Calculated properties

Crystal  Symmetry  System  Method  Remark  Result
ruthenium vacancy on the Al/Ru-terminated (112) face of Ru2Al3 in the Os2Al3 structure  -  ideal cut, lowest-energy termination  PBEsol + transition-state theory with r2SCAN vibrations  the same calculation in r2SCAN missed its lab check on pure metals' adatoms; this ideal face wouldn't be stable in equilibrium; uses lower magnetic states in which it wasn't relaxed  log10 of the defect's own diffusion coefficient in cm²/s at 300 °C (along [-110]) -20.7
amorphous mixed oxide of indium, gallium and zinc in the atomic proportions 2:3:1  -  O atom (bonded to 1 In and 2 Ga; 3.71 Å from the defect) at interstitial H (charge +1; as a hydroxyl; nearest metals Ga at 2.4 Å, Ga at 2.5 Å, Ga at 2.8 Å, Ga at 2.8 Å and In at 3.2 Å)  LAK on r2SCAN geometries  such values missed their lab check; a learned potential made the glass  quadrupole coupling C_Q of ¹⁷O 5.00 MHz
amorphous SiO2 with 4.1×10¹⁴ OH/cm²  -  reaction O-H* + Hf(NMe2)4 → O-Hf(NMe2)3* + HNMe2 (Hf(NMe2)4 = tetrakis(dimethylamido)hafnium) at a full inhibitor layer of 1,2,4-triazole (bound by triazole + OH* → C2H2N3* + H2O; 3.4 per nm²), less one molecule per cell,, 1.45 nm² cell, gas at 10 Pa  transition-state theory on rev-vdW-DF2//r2SCAN+rVV10  not checked against measurements; from a constrained structure, not a true saddle; one patch of a glass that a learned potential made; the slab has a lower form; with estimated vibrations  log10 of the net rate per site in s⁻¹, ignoring competing reactions (150 °C) 4.1; log10 of the net rate per site in s⁻¹, ignoring competing reactions (250 °C) 4.1; log10 of the net rate per site in s⁻¹, ignoring competing reactions (350 °C) 3.5
H2S adsorbed on 4H-SiC(0001), with one H on each top Si atom  -  coverage 1.02 per nm², intact  r2SCAN+rVV10  -  shortest nonbonded distance from adsorbate S to surface H 3.30 Å; largest change in S-H bond length on adsorption 0.001 Å
zinc-blende SiGe  F-43m  interstitial Si, an ordered alloy, charge -1, spin 1/2, about C1 symmetry, nucleus: Si with 4 Ge at 2.38 to 2.40 Å, 5.17 Å from the atom with the most spin, the lower in isotropic coupling's size of 2 such  PBEsol on HSE06 geometries  the state is in doubt; probably depends on the cell's size  net spin on the atom (in its Voronoi cell) 0.011 electrons
clean (111) surface of copper  -  Cl atom (bonded to 3 Cu of the surface) of reacted SiHCl3 (split into Cl2HSi (on Cu) and Cl (on Cu)), coverage 1.14 per nm²  PBEsol ΔSCF on r2SCAN+rVV10 geometries  its lab check passed, but had no case like this; other products may be lower  core-level Cl 2p3/2 binding energy (from the Fermi level, calibrated to one measured line) 198.30 eV
low-density non-crystalline InGaZnO4 (mass density 5.24 g/cm³)  -  In atom (neighbours O at 2.12, 2.14, 2.16, 2.16, 2.25 and 2.33 Å; nearest metal Ga at 3.08 Å; 4.63 Å from the defect) at an O vacancy (charge +1; the missing O was bonded to 1 In, 1 Ga and 1 Zn; nearest metals Ga at 1.7 Å, In at 2.2 Å, Zn at 3.0 Å, Zn at 3.4 Å and Zn at 3.8 Å)  r2SCAN meta-GGA  a learned potential made the glass; this form is never the stable one in HSE06  net s spin on the atom (in its PAW sphere) -0.001 electrons; net p spin on the atom (in its PAW sphere) -0.001 electrons; net d spin on the atom (in its PAW sphere) 0.000 electrons
amorphous Al2O3 with 7.2×10¹⁴ OH/cm²  -  reaction ethanedithiol → C2H5S2* + H* (by S-H scission; ethanedithiol = 1,2-ethanedithiol), 1.11 nm² cell, gas at 10 Pa  transition-state theory on r2SCAN+rVV10  this method missed its lab check on sticking probabilities; one patch of a glass that a learned potential made; the product can fall back, so it assumes a further step that takes 1 s; the slab has a lower form; with estimated vibrations  log10 of the net rate per site in s⁻¹, ignoring competing reactions (150 °C) -6.4; log10 of the net rate per site in s⁻¹, ignoring competing reactions (250 °C) -8.1; log10 of the net rate per site in s⁻¹, ignoring competing reactions (350 °C) -9.3; log10 of the net rate per site in s⁻¹, ignoring competing reactions (450 °C) -10.2